Computed values

DFT (PBEsol) predicts that Na$_2$CuF$_4$ (sodium copper fluoride) (P2$_1$/c, #14) (under biaxial strain of +1.5% in the (100) plane, other dimensions fixed) (remark: doubtful) has a mean electron mass of 4.53 electron masses.

r2SCAN meta-GGA gives Mg2SnSe3 (P-3m1) a mean electron mass of 0.28 electron masses.

GLLB-SC predicts that Cd2Bi2S4IBr (Cm) has a mean electron mass of 0.38 electron masses.

GLLB-SC gives ordered Al$_{0.5}$Ga$_{0.5}$P (P3m1, #156) (biaxially strained by +2% in the (0001) plane) a mean electron mass of 0.16 electron masses.

DFT-LDA gives Sc2GaAl2P5 (Imm2) a mean electron mass of 0.82 electron masses.

DFT (PBEsol) gives ordered Rb$_{0.5}$Li$_{0.5}$F (C2/c, #15) ([100] axis strained uniaxially by +1%) a mean electron mass of 0.54 electron masses.

DFT (PBEsol) gives aktashite (Hg$_3$Cu$_6$As$_4$S$_{12}$) ([0001] axis strained uniaxially by -2%) a mean electron mass of 0.09 electron masses.

In the lab, unstrained SnO2 (P42/mnm) shows an electron mass of 0.3 m_e (density-of-states). PBE+D3 gives rutile tin dioxide (P4$_2$/mnm, #136) ([100] axis strained uniaxially by -1%) a mean electron mass of 0.17 electron masses.

DFT (PBEsol) predicts that AlIn$_2$BN$_4$ (Cm, #8) (in the Ga$_2$AlBN$_4$ lattice) has a mean electron mass of 0.31 electron masses.

r2SCAN meta-GGA predicts that MoW3S6Se2 (Cm) (-1.6% uniaxial strain along [001]) (remark: doubtful) has a mean electron mass of 0.51 electron masses.

r2SCAN+rVV10 gives ordered Sn$_{0.75}$Ge$_{0.25}$Se (Pm, #6) (biaxially strained by +1% in the (001) plane) a mean electron mass of 0.30 electron masses.

DFT-LDA predicts that LiBiZr$_2$Se$_6$ (lithium bismuth zirconium selenide) (Pmm2, #25) (remark: doubtful: the gap is so narrow that the bands may be inverted) has a mean electron mass of 0.59 electron masses.

r2SCAN meta-GGA predicts that Ca$_3$Ba$_2$As$_2$O$_2$ (I4/mmm, #139) has a mean electron mass of 0.57 electron masses.

DFT (PBEsol) predicts that ordered SrZr$_{0.5}$Ti$_{0.5}$O$_3$ (I4/m, #87) (+5.4% shear, axes [100] and [001]) has a mean electron mass of 0.70 electron masses.

DFT (PBE) predicts that ordered PbTi$_{0.5}$Zr$_{0.5}$O$_3$ (P4/mmm, #123) (remark: doubtful) has a mean electron mass of 0.81 electron masses.

DFT (PBE) predicts that BaNa$_2$S$_2$ (barium sodium sulfide) (P$\bar{3}$m1, #164) has a mean electron mass of 0.29 electron masses.

revPBE+D3(BJ) gives ZnPb$_3$O$_4$ (zinc lead oxide) (P4mm, #99) ([100] axis strained uniaxially by +1%) a mean electron mass of 0.37 electron masses.

DFT (PBE) gives Cd$_2$ZnS$_3$ (cadmium zinc sulfide) (C2, #5) (biaxially strained by -1% in the (001) plane) a mean electron mass of 0.14 electron masses.

r2SCAN meta-GGA gives Cd3MnSe4 (Pmm2) a mean electron mass of 0.14 electron masses.

DFT-LDA gives HfZrO4 (P-4m2) (+1.6% biaxial strain in the (001) plane, other dimensions held) a mean electron mass of 0.81 electron masses.

PW91 predicts that MgLu2TiO6 (P4/mmm) (remark: doubtful) has a mean electron mass of 0.57 electron masses.

DFT (PBEsol) gives Cr2O3 (R-3c) (+1.5% uniaxial strain along [11-20]) (remark: doubtful: the k-points may have missed a band edge, or a crossing of bands) a mean electron mass of 1.83 electron masses.

PBEsol+D3(BJ) gives ordered Cd$_{0.75}$Zn$_{0.25}$Se (Pm, #6) a mean electron mass of 0.06 electron masses.

r2SCAN+D3(BJ) predicts that ordered ZnTe$_{0.25}$Se$_{0.75}$ (P$\bar{4}$3m, #215) (under an applied pressure of 8 GPa) has a mean electron mass of 0.17 electron masses.

r2SCAN meta-GGA predicts that LaSO (Cmce, #64) ([100] axis strained uniaxially by -1.5%) has a mean electron mass of 0.67 electron masses.

DFT (PBEsol) gives Ca2MgH4P2O10 (P-1) a mean electron mass of 0.47 electron masses.

DFT-LDA gives ZnPb$_2$S$_2$Se (Cm, #8) a mean electron mass of 0.20 electron masses.

RPBE gives otavite (cadmium carbonate) (biaxially strained by +1.5% in the (0001) plane) a mean electron mass of 0.56 electron masses.

DFT-LDA gives Hf2ZrTiO8 (Pmm2) (at 1.5 GPa) (remark: doubtful) a mean electron mass of 2.03 electron masses.

DFT (PBEsol) gives vacancy-ordered double perovskite cesium tellurium chloride (biaxially strained by +1% in the (001) plane) a mean electron mass of 0.63 electron masses.

mBJ predicts that NaLaZr$_2$O$_6$ (sodium lanthanum zirconium oxide) (I$\bar{4}$2m, #121) (remark: doubtful) has a mean electron mass of 5.39 electron masses.

mBJ predicts that KPS$_3$ (C2/m, #12) (remark: doubtful) has a mean electron mass of 2.71 electron masses.